Calculated properties

r²SCAN gives tetragonal AlGa3Pd4La2 in P-4m2 a cell volume per atom of 19.6 Å³/atom.
r²SCAN predicts that orthorhombic PtSc2P in Amm2 has a C11 of 195 GPa, a C12 of 98.4 GPa, a C13 of 108 GPa, a C22 of 188 GPa, a C23 of 70.5 GPa and a C33 of 223 GPa.
r2SCAN+rVV10 predicts that monoclinic UAgK2Se4 in P2/m has a cell volume per atom of 27.6 Å³/atom.
r²SCAN gives cubic Sn6GaBa2 in Fm-3m an unscreened plasma frequency of 3.19 eV, an rms electron group velocity at E_F of 5.18 ×10⁵ m/s and a ρ_0λ product of 26.9 ×10⁻¹⁶ Ω m².
r²SCAN predicts that the Mössbauer signal from 193Ir nuclei in orthorhombic Ir2FeW in Pmmm has an iridium isomer shift referenced to metallic iridium of 0.78 mm/s.
r2SCAN+U predicts that tetragonal RuFe3Sr4O12 in P4/mmm has a Sr 4d PDOS at E_F (states/eV/Sr atom) of 0.005, a Fe 3d PDOS at E_F (states/eV/Fe atom) of 0.037, a Ru 4d PDOS at E_F (states/eV/Ru atom) of 0.25 and an O 2p PDOS at E_F (states/eV/O atom) of 0.053.
r²SCAN gives tetragonal ZnMgY4 in P4/mmm a mean Y Bader volume of 25.2 Å3, a mean Mg Bader volume of 32.5 Å3 and a mean Zn Bader volume of 30.7 Å3.
HSE predicts that orthorhombic Cu4TeSe3 in Pmn2_1 has a calculated energy gap of 0.00 eV.
r²SCAN gives tetragonal AgSmAs2 in P4/nmm a mass per unit volume of 8.01 g/cm3.
r²SCAN gives orthorhombic PuKCs2O5 in Immm a cell volume per atom of 20.8 Å³/atom.
r²SCAN predicts that tetragonal In5PtZr in P4/mmm has a Zr 4d PDOS at E_F (states/eV/Zr atom) of 0.91, a Pt 5d PDOS at E_F (states/eV/Pt atom) of 0.17, an In 5s PDOS at E_F (states/eV/In atom) of 0.094 and an In 5p PDOS at E_F (states/eV/In atom) of 0.21.
r²SCAN predicts that Rh2Zn3Ga2 in C2/m has an absorptive part of the interband relative permittivity at 0.5 eV of 20, an absorptive part of the interband relative permittivity at 0.75 eV of 34, an absorptive part of the interband relative permittivity at 1 eV of 29, an absorptive part of the interband relative permittivity at 1.25 eV of 27, an absorptive part of the interband relative permittivity at 1.5 eV of 20 and an absorptive part of the interband relative permittivity at 2 eV of 16.